First-principles data

Q: What does DFT-PBE give for a freestanding sheet of In₆Te₂SSe₃ (remark: doubtful: the cell and its end members may not have kept one structure)?
A: The mixing energy relative to isostructural In₂TeSe and In₂SSe sheets is -6.623 meV atom⁻¹.